{"formula": "interstitial F in a-InGaZnO4 cooled at a rate of 270 K ps⁻¹", "case": "defect charge -1, fluoride anion with Zn–F and In–F bonds of 2.04 and 2.15 Å, respectively", "xc": "DFT (r2SCAN)", "remark": "a learned potential made the glass", "highest harmonic wavenumber of the defect with the host atoms frozen [cm⁻¹]": 373, "net Bader charge of that fluorine atom [e]": -0.79}